When Ge₂PrRh₂ (space group I4/mmm, tetragonal) is calculated with r2SCAN (remark: metallic, and in good metals electrons carry most of the heat), the bulk over shear modulus is 1.84, the longitudinal sound speed is 5.03 km/s, the transverse sound speed is 2.83 km/s, the mean sound speed is 3.15 km/s, the Debye temperature is 356 K and the minimum lattice thermal conductivity is 0.86 W/(m K).
We ran r2SCAN on AlCY₃ (space group Pm-3m, cubic) (remark: metallic, and in good metals electrons carry most of the heat) and found that its bulk over shear modulus is 1.20, its longitudinal sound speed is 6.37 km/s, its transverse sound speed is 4.00 km/s, its mean sound speed is 4.40 km/s, its Debye temperature is 459 K and its minimum lattice thermal conductivity is 0.98 W/(m K).
We ran r2SCAN on ZrGeO4 (space group I41/amd) and found that its bulk over shear modulus is 2.38, its longitudinal sound speed is 7.87 km/s, its transverse sound speed is 4.08 km/s, its mean sound speed is 4.57 km/s, its Debye temperature is 598 K and its minimum lattice thermal conductivity is 1.7 W/(m K).
When CuZnCr4Se8 (space group F-43m) is calculated with r2SCAN (remark: metallic, and in good metals electrons carry most of the heat), the bulk over shear modulus is 2.71, the longitudinal sound speed is 4.57 km/s, the transverse sound speed is 2.27 km/s, the mean sound speed is 2.55 km/s, the Debye temperature is 278 K and the minimum lattice thermal conductivity is 0.68 W/(m K).
When AsO₄Ta (space group P-1, triclinic) is calculated with r2SCAN, the bulk over shear modulus is 1.29, the longitudinal sound speed is 4.25 km/s, the transverse sound speed is 2.63 km/s, the mean sound speed is 2.90 km/s, the Debye temperature is 361 K and the minimum lattice thermal conductivity is 0.93 W/(m K).
When La₆N₂Sn₃ (space group I4/mmm, tetragonal) is calculated with r2SCAN (remark: metallic, and in good metals electrons carry most of the heat), the bulk over shear modulus is 1.97, the longitudinal sound speed is 3.93 km/s, the transverse sound speed is 2.16 km/s, the mean sound speed is 2.41 km/s, the Debye temperature is 231 K and the minimum lattice thermal conductivity is 0.48 W/(m K).
When F₆FeY (space group R-3, rhombohedral) is calculated with r2SCAN+U, the bulk over shear modulus is 0.46, the longitudinal sound speed is 3.24 km/s, the transverse sound speed is 2.42 km/s, the mean sound speed is 2.60 km/s, the Debye temperature is 308 K and the minimum lattice thermal conductivity is 0.71 W/(m K).
We ran r2SCAN on Y5Ag4Al (space group P4/mmm) (remark: metallic, and in good metals electrons carry most of the heat) and found that its bulk over shear modulus is 2.21, its longitudinal sound speed is 4.25 km/s, its transverse sound speed is 2.26 km/s, its mean sound speed is 2.52 km/s, its Debye temperature is 261 K and its minimum lattice thermal conductivity is 0.59 W/(m K).
When AsNiO₆Sb (space group P-31c, trigonal) is calculated with r2SCAN+U, the bulk over shear modulus is 1.94, the longitudinal sound speed is 6.65 km/s, the transverse sound speed is 3.68 km/s, the mean sound speed is 4.10 km/s, the Debye temperature is 556 K and the minimum lattice thermal conductivity is 1.6 W/(m K).
We ran r2SCAN on PtRh₂ (space group Pnma, orthorhombic) (remark: metallic, and in good metals electrons carry most of the heat) and found that its bulk over shear modulus is 2.07, its longitudinal sound speed is 5.44 km/s, its transverse sound speed is 2.95 km/s, its mean sound speed is 3.29 km/s, its Debye temperature is 404 K and its minimum lattice thermal conductivity is 1.1 W/(m K).
When ordered YAu₂In₀.₅Ga₁.₅ (space group P-4m2, tetragonal) is calculated with r2SCAN (remark: metallic, and in good metals electrons carry most of the heat), the bulk over shear modulus is 3.75, the longitudinal sound speed is 3.67 km/s, the transverse sound speed is 1.63 km/s, the mean sound speed is 1.83 km/s, the Debye temperature is 200 K and the minimum lattice thermal conductivity is 0.52 W/(m K).
We ran r2SCAN on C₂CuN₇Sr₆ (space group P2₁/c, monoclinic) and found that its bulk over shear modulus is 2.21, its longitudinal sound speed is 4.90 km/s, its transverse sound speed is 2.60 km/s, its mean sound speed is 2.91 km/s, its Debye temperature is 334 K and its minimum lattice thermal conductivity is 0.84 W/(m K).
When Sr3AsP2 (space group P-62m) is calculated with r2SCAN+rVV10, the bulk over shear modulus is 1.70, the longitudinal sound speed is 4.71 km/s, the transverse sound speed is 2.70 km/s, the mean sound speed is 3.00 km/s, the Debye temperature is 291 K and the minimum lattice thermal conductivity is 0.60 W/(m K).
When As₄Ni₄Ta₅ (space group I4/m, tetragonal) is calculated with r2SCAN (remark: metallic, and in good metals electrons carry most of the heat), the bulk over shear modulus is 2.37, the longitudinal sound speed is 5.08 km/s, the transverse sound speed is 2.64 km/s, the mean sound speed is 2.96 km/s, the Debye temperature is 362 K and the minimum lattice thermal conductivity is 0.98 W/(m K).
We ran r2SCAN on Ti5Ta2Nb4 (space group C2/m) (remark: metallic, and in good metals electrons carry most of the heat) and found that its bulk over shear modulus is 4.45, its longitudinal sound speed is 4.56 km/s, its transverse sound speed is 1.89 km/s, its mean sound speed is 2.14 km/s, its Debye temperature is 245 K and its minimum lattice thermal conductivity is 0.68 W/(m K).
We ran r2SCAN on ordered Sr₀.₇₅Ca₀.₂₅F₂ (space group I4/mmm, tetragonal) and found that its bulk over shear modulus is 2.11, its longitudinal sound speed is 5.58 km/s, its transverse sound speed is 3.01 km/s, its mean sound speed is 3.35 km/s, its Debye temperature is 401 K and its minimum lattice thermal conductivity is 1.0 W/(m K).
When WPd6Au (space group P4/mmm) is calculated with r2SCAN (remark: metallic, and in good metals electrons carry most of the heat), the bulk over shear modulus is 2.56, the longitudinal sound speed is 4.67 km/s, the transverse sound speed is 2.37 km/s, the mean sound speed is 2.65 km/s, the Debye temperature is 319 K and the minimum lattice thermal conductivity is 0.85 W/(m K).
When Be2PH (space group Pm) is calculated with r2SCAN, the bulk over shear modulus is 1.28, the longitudinal sound speed is 9.14 km/s, the transverse sound speed is 5.65 km/s, the mean sound speed is 6.23 km/s, the Debye temperature is 833 K and the minimum lattice thermal conductivity is 2.3 W/(m K).
We ran r2SCAN+rVV10 on Bi₃Sn (space group R-3m, rhombohedral) (remark: metallic, and in good metals electrons carry most of the heat) and found that its bulk over shear modulus is 2.72, its longitudinal sound speed is 2.34 km/s, its transverse sound speed is 1.16 km/s, its mean sound speed is 1.30 km/s, its Debye temperature is 120 K and its minimum lattice thermal conductivity is 0.25 W/(m K).
We ran r2SCAN on β-Ga₂O₃ (space group C2/m, monoclinic) and found that its bulk over shear modulus is 2.29, its longitudinal sound speed is 6.98 km/s, its transverse sound speed is 3.67 km/s, its mean sound speed is 4.10 km/s, its Debye temperature is 557 K and its minimum lattice thermal conductivity is 1.7 W/(m K). Experimentally, it has a Debye temperature of 738 K.
We ran r2SCAN+rVV10 on Ba₂OSc₂Si₂ (space group I4/mmm, tetragonal) (remark: metallic, and in good metals electrons carry most of the heat) and found that its bulk over shear modulus is 1.30, its longitudinal sound speed is 4.63 km/s, its transverse sound speed is 2.85 km/s, its mean sound speed is 3.14 km/s, its Debye temperature is 323 K and its minimum lattice thermal conductivity is 0.69 W/(m K).
We ran r2SCAN on Sr2PdCu3Ga4 (space group P-4m2) (remark: metallic, and in good metals electrons carry most of the heat) and found that its bulk over shear modulus is 2.69, its longitudinal sound speed is 4.03 km/s, its transverse sound speed is 2.01 km/s, its mean sound speed is 2.25 km/s, its Debye temperature is 251 K and its minimum lattice thermal conductivity is 0.63 W/(m K).
We ran r2SCAN on Bi₂CaO₆Pd (space group R3, rhombohedral) and found that its bulk over shear modulus is 4.49, its longitudinal sound speed is 4.03 km/s, its transverse sound speed is 1.67 km/s, its mean sound speed is 1.89 km/s, its Debye temperature is 233 K and its minimum lattice thermal conductivity is 0.70 W/(m K).
When BaLi₂MgO₈P₂ (space group P-3, trigonal) is calculated with r2SCAN, the bulk over shear modulus is 1.57, the longitudinal sound speed is 6.69 km/s, the transverse sound speed is 3.93 km/s, the mean sound speed is 4.36 km/s, the Debye temperature is 581 K and the minimum lattice thermal conductivity is 1.6 W/(m K).